DFT results

- wurtzite CoO(0001) with 5.7 bridging OH per nm² (a model of cobalt's native oxide) versus amorphous SiO2 with 4.1 OH per nm², initial uptake of tricarbonyl(trimethylenemethane)ruthenium after the inhibitor acetic acid (100 Pa; a full layer wherever it stays), 10 Pa precursor partial pressure: transition-state theory on HSE06-D3(BJ)//r2SCAN+rVV10 (no better than guessing on published processes) (remark: r2SCAN+rVV10 missed its lab check on sticking probabilities; first steps on ideal surfaces, not a film's selectivity; one patch of a glass that a learned potential made; the reference surface relaxed to a lower form; the slab has a lower form; this approach missed its lab check on selectivity; uptake on SiO2 may be too high; uptake on oxidised Co may be too high) orders of magnitude in uptake-rate ratio, oxidized Co over SiO2, at 150 °C -6.3, orders of magnitude in uptake-rate ratio, oxidized Co over SiO2, at 250 °C -4.9